Computed values

1. polar o-phase (Pca21) Hf$_{0.5}$Zr$_{0.5}$O$_2$ (001) layer between two grounded Si-terminated CoSi$_2$ (001) contacts, 8 cation planes thick, ordered alloy, fluorite-type CoSi2 strained to fit the film, abrupt single-domain model, polarization counted from cubic fluorite, with 1 O added for each outermost cation at its top interface, polarized away from the top interface, at the interface that the polarization points away from: r²SCAN+rVV10 (remark: not checked against measurements; the electrode is strained by up to 5.1%) distance between the film's outermost cation plane and the first electrode plane 2.99 Å, Δz$_{buckling}$ (first electrode layer) 0.03 Å, Bader charge per unit area of the electrode half nearer the interface 15.28 e/nm², average net charge on the film's outermost oxygen atoms from Bader analysis -1.53 e, signed distance from the film's outermost cation plane to its outermost oxygen atom (outward positive) 1.84 Å
2. ferroelectric orthorhombic (Pca2_1) Hf$_{0.5}$Zr$_{0.5}$O$_2$(111) sandwiched between short-circuited Rh(111) electrodes, 6 cation planes thick, ordered alloy, fcc Rh strained to fit the film, abrupt single-domain model, polarization counted from cubic fluorite, with 1/2 H added for each outermost cation at its top interface, polarized toward the top interface, at the interface that the polarization points away from: r²SCAN+rVV10 (remark: not checked against measurements) distance between the film's outermost cation plane and the first electrode plane 2.87 Å, Δz$_{buckling}$ (first electrode layer) 0.13 Å, Bader charge per unit area of the electrode half nearer the interface 0.97 e/nm², average net charge on the film's outermost oxygen atoms from Bader analysis -1.22 e, signed distance from the film's outermost cation plane to its outermost oxygen atom (outward positive) 0.98 Å